## SnGe9 [R3m]
PBE results
density of states within about 0.4 eV of the Fermi level: 0.067 states/eV per atom

## GeO3Zn [C2/c]
PBE results
mean distance from Zn to its 6 nearest neighbours: 2.262 Å

## N4NbTi3(100) surface [I4/mmm], 4.3-Å-thick slab
optB88-vdW results
density of states within about 0.2 eV of the Fermi level: 0.526 states/eV per atom

## As5Ga6P [P3m1]
MACE-MPA-0+D3(BJ) (machine-learned potential) results
bulk modulus: 79 GPa

## CuPt-ordered GaAlAs2 [R3m], neutral F interstitial, 28-atom cell
PBEsol results
calculated widest gap near the Fermi level: 0.817 eV
calculated gap between filled and empty levels: 0.000 eV

## alpha-H2LiN, point defect C_N, 25% C doping
PBEsol results
remark: doubtful
calculated widest gap near the Fermi level: 1.574 eV

## Co3Cu3Fe2 [P4mm]
PET-OMat-S (machine-learned potential) results
shear modulus (Hill average): 64.41 GPa
Young's modulus (Hill average): 168.4 GPa
elastic constant C11: 195.3 GPa
elastic constant C12: 117.4 GPa
elastic constant C13: 128.2 GPa
elastic constant C33: 174.5 GPa

## zinc-blende SeZn(110) surface, 8.1-Å-thick slab
HSE06 results
calculated smallest direct gap: 2.874 eV
measured: bulk SeZn (F-43m): band gap = 2.69 eV (direct)

## C2GeO8Si [P1]
MACE-MPA-0 (machine-learned potential) results
remark: doubtful: the cell and its end members may not have kept one structure
energy of mixing from SiCO4 and GeCO4 in the P1 structure: 13.39 meV/atom

## CN2Ti3(100) surface [C2/m], 4.5-Å-thick slab
LDA results
remark: doubtful: it includes the strain energy of another functional's geometry
surface energy: 3.97 J/m²

## CdCl2 [R-3m], ultrathin sheet, 4L
PBE+D3(BJ) results
electron affinity: 4.32 eV

## HfMo2S5Se3W [Pm]
SevenNet-l3i5 (machine-learned potential) results
remark: doubtful: it includes the strain energy of another functional's geometry
energy of mixing from WMo3S5Se3 and WHf3S5Se3 in the Pm structure: 24.81 meV/atom

## Ge3N8SiSn2 [Pm]
PBEsol results
remark: doubtful
formation energy: -0.15 eV per atom

## black As, ultrathin sheet, thickness 1 layer
PBE+D3(BJ) results
mean distance to the nearest neighbour: 2.474 Å
height between the outermost atoms: 2.414 Å
lattice constant a: 3.713 Å
lattice constant b: 4.473 Å

## GeTe4Zr(110) surface [Cmc2_1], 7.7-Å-thick slab
HSE06@PBE results
ionization potential: 5.05 eV

## In2SSe [R3m], ultrathin sheet, 4L
SCAN results
remark: doubtful
ionization potential: 5.55 eV

## CrB-type SiSr(001) surface [Cmcm], 12.1-Å-thick slab
PBE results
mean distance to the nearest neighbour: 2.831 Å
distance between the film's outermost nuclei: 10.71 Å
shortest distance between two atoms: 2.391 Å

## L10 NiFe [P4/mmm], (101) surface, 8.2 Å film
PBE results
work function: 4.87 eV

## C2SiTa(10-10) surface [P6_3mc], 11.1-Å-thick slab
PBE results
density of states within about 0.2 eV of the Fermi level: 0.290 states/eV per atom

## 1T-Cl2Fe [P-3m1], ultrathin sheet, 2L
rev-vdW-DF2 results
cleavage energy: 0.25 J/m²

## AlIn2N6Sc3 [C2/m]
PBEsol results
volume: 11.2 Å³ per atom

## Al6C3N2 [R-3m], point defect Si_N, 1 out of 6
PBE results
lattice constant a: 3.322 Å
lattice constant c: 41.33 Å
mean distance from the doped site to its 4 nearest neighbours: 2.347 Å
change in volume per atom: 4.974 %

## AlBN2 [P3m1], (11-20) surface, 5.7 Å film
PW91 results
electron affinity: 2.75 eV

## IrRu [P-6m2]
LDA results
remark: doubtful: it includes the strain energy of another functional's geometry
formation energy: -0.03 eV per atom